DFT results

r2SCAN predicts that cubic Ca3GeO5 (space group P-43m) (lattice parameters set to Sr3GeO5 values) has an average electron effective mass of 0.40 m0. r2SCAN gives tetragonal Ca3Cr2O7 (space group I4/mmm) (remark: not the ground state) a density of states N(E) averaged over approximately E_F ± 0.4 eV of 0.370 states/eV per atom, a spin polarisation of the electronic states near the Fermi level of 99.77 % and a highest spin moment of any atom of 1.718 μB.